DFT results

Nb₂TiBi₂PbSrO₁₂ (I4mm) by r2SCAN -> Bi 6p PDOS per atom integrated over occupied states 1.3, barycentre of the filled part of the Bi 6p band referenced to the valence band edge E_v -4.24 eV, Ti 3d PDOS per atom integrated over occupied states 2.0, barycentre of the filled part of the Ti 3d band referenced to the valence band edge E_v -3.37 eV, Nb 4d PDOS per atom integrated over occupied states 2.5, barycentre of the filled part of the Nb 4d band referenced to the valence band edge E_v -4.29 eV
half-Heusler AuLiSb by r2SCAN -> lightness (L*) 72, a* 29, CIE 1976 b* coordinate 49, CIELAB chroma C* 57
BaSrSb3 (Pnna) by r2SCAN+rVV10 -> nearest-neighbour Sb–Sb distance 2.93 Å, NN Sr–Sb separation 3.37 Å, NN Ba–Sb separation 3.48 Å
Mn₄P₃O₁₂ (P-1) by HSE06 -> largest absolute integrated magnetization in any Mn atomic sphere 4.15 Bohr magnetons
SnGaRhNiLa (P4/nmm) by r2SCAN -> interband imaginary permittivity ε″ at 0.5 eV 67, interband imaginary permittivity ε″ at 0.75 eV 37, interband imaginary permittivity ε″ at 1 eV 29, interband imaginary permittivity ε″ at 1.25 eV 22, interband imaginary permittivity ε″ at 1.5 eV 19, interband imaginary permittivity ε″ at 2 eV 18
C₁₈H₂₄N₆O₆S₂ (P-1) by r2SCAN+rVV10 -> m*_h (2° off [110]) 2.1 m₀, m*_h (7° off [1−10]) 3.1 m₀
AgCs₂Br₃Cl (Amm2) by r2SCAN+rVV10 -> effective mass of holes in the b direction 2.2 m₀, hole mass parallel to the c-axis 4.3 m₀
Pd₂RuLa₃ (P4/mmm) by r2SCAN -> unscreened plasma frequency 3.78 eV, r.m.s. Fermi speed 5.11 ×10⁵ m/s, resistivity–mean free path product (ρλ) 18.9 ×10⁻¹⁶ Ω m², minimum plasma frequency 3.56 eV, maximum Drude plasma frequency 4.20 eV, resistivity × MFP along the best axis 17.4 ×10⁻¹⁶ Ω m²
Sc6InP2S3 (C2/m) by r2SCAN -> lightness (L*) 69, a* 3, CIE 1976 b* coordinate 7, CIELAB chroma C* 7
ULa₂Rb₂Se₆ (C2/m) by HSE06 -> computed smallest valence-to-conduction band separation at the same k-point 2.69 eV
VK₂Cl₄ (I4/mmm) by HSE06 -> computed energy band gap 4.00 eV
GaPd₇Ge₂ (I4/mmm) by r2SCAN -> shear modulus 51.3 GPa, tensile modulus 139 GPa, Poisson's ratio σ 0.36, calculated density 10.2 g cm⁻³, incompressibility K 163 GPa, A_U 0.30